Calculated properties

1. Zr2SSe2Te (space group Cm), ultrathin sheet, 1 layer: HSE06+D3(BJ) (remark: doubtful: this k-mesh is coarse for a metal) electron affinity χ 5.01 eV
2. Bi2Sb2Ga2Te9 (space group C2/m), ultrathin sheet, 1 layer: r2SCAN+rVV10 average nearest-neighbour interatomic distance 2.869 Å, thickness between the outermost atoms 7.843 Å, unit-cell edge length a 4.147 Å, unit cell dimension b 22.14 Å
3. TiRh2Al8 (space group Immm), neutral Al vacancy (next to 8 Al, 2 Rh and 2 Ti), 33-atom cell, from the pure elements: hybrid DFT (HSE06) (remark: doubtful: it includes the strain energy of another functional's geometry) energy of formation 1.96 eV
4. Pd3Ni3GeSi2 (space group P31m), cobalt dopant on a silicon site, 1 in 6: DFT-PBEsol energy of substitution 2.92 eV
5. Co5Ni (space group P-62m), (10-10) surface, 3.7 Å film: DFT-PBEsol vacuum work function 4.51 eV
6. Cs2La2Bi2Se (space group I4/mmm): DFT-PBEsol (remark: doubtful: it relaxed to a cell whose proportions differ from the given one's by over 8%) mean atomic volume 44.3 Å³/atom
7. Cd2HgZnS4 (space group I-42m): DFT-PBEsol hole effective mass mh* harmonically averaged over directions 0.225 m₀, Voigt–Reuss–Hill shear modulus 20.55 GPa, VRH Young's modulus 55.79 GPa, C11 80.87 GPa, C12 57.54 GPa, C13 57.41 GPa
8. BeZn4S5 (space group R3m): DFT-PBEsol formation energy -0.86 eV per atom
9. (10-10) Al surface (space group R-3m), 10.7 Å film: SCAN+rVV10 (remark: doubtful: it includes the strain energy of another functional's geometry) γ_surf 1.17 J/m² [measured: Al (phase not stated): mean surface energy = 1.08 J/m² (at melting point)]
10. InGa7P5As3 (space group Cm), neutral phosphorus-site vacancy (site 5 of 5), 32-atom cell, from the pure elements: DFT (r2SCAN) energy of formation 3.51 eV
11. (110) ZrRhAs surface (space group F-43m), 6.4 Å film: DFT-PBEsol computed band gap 0.00 eV
12. Ti3C2N (space group Immm), (010) surface, 4.3 Å film: DFT (r2SCAN) near-Fermi-level density of states (DOS, window half-width ≈ 0.2 eV) 0.300 states/eV per atom